DFT results

* Ca$_{3}$MgIn$_{4}$ (110) (P4/mmm), 5.3-Å-thick slab: HSE06 (remark: doubtful: the cells may differ in a second way, such as a distortion that only some of them made, so their differences needn't come from the stated change) work function 3.10 eV
* TiCoNiCu (110) (P4mm), 8.4-Å-thick slab: AM05 work function 4.17 eV